Computed values

compound, space group, theory, n_∞, ε_inf, real part of the complex refractive index at 589 nm, birefringence in the long-wavelength limit, birefringence at 589 nm, Abbe value
PbAsF5, P1, r2SCAN shifted to the HSE06 gap, 1.73, 2.99, 1.76, 0.070, 0.077, 40